First-principles data

* zincochromite (zinc chromite), under biaxial strain of +2.4% in the (001) plane, other dimensions fixed: r2SCANh (remark: not the ground state) maximum atom-resolved spin moment 2.486 μB
* Ge4Se3Te (space group Pm, #6), ε_biax = -2% in the (001) plane: vdW-DF-cx energy relative to the unstrained structure 6.950 meV atom⁻¹, average in-plane stress (tensile positive) -2.389 GPa